r²SCAN predicts that ordered GaSb0.5P0.5 (space group P-4m2, #115) (remark: doubtful: it includes the strain energy of another functional's geometry) has an energy of mixing from GaP and GaSb in the F-43m structure of 80.04 meV/atom.